DFT results

r2SCAN+U gives NaCe2Br6 [P-31m, trigonal] an E_form of -2.06 eV per atom.

r²SCAN predicts that Y4CuZn2Al [R-3m] has an E_form of -0.35 eV per atom.

r²SCAN gives ScPtZn3 [Pm-3m, cubic] an E_form of -0.62 eV per atom.

r²SCAN gives BaLaMg2 [Pmm2] an E_form of -0.03 eV per atom.

r²SCAN predicts that Hf2PdZn2 [P4/mbm, tetragonal] has an E_form of -0.39 eV per atom.

r2SCAN+U gives CoMn7(PO4)12 [P1, triclinic] an E_form of -2.01 eV per atom.

r2SCAN+rVV10 gives La6BiSb5 [C2/m, monoclinic] an E_form of -1.48 eV per atom.

r²SCAN predicts that LaRuIrB2 [I-4m2] has an E_form of -0.69 eV per atom.